{"compound": "BaPt2Cu4", "space_group": "I4/mmm", "method": "HSE06 hybrid DFT", "D(E) averaged from about 0.2 eV below to about 0.2 eV above E_F [states/eV per atom]": 0.302, "shear modulus (VRH average) [GPa]": 37.42, "polycrystalline Young's modulus (Hill) [GPa]": 100.7, "elastic modulus C11 [GPa]": 147.4, "elastic modulus C12 [GPa]": 107.1, "elastic modulus C13 [GPa]": 63.45}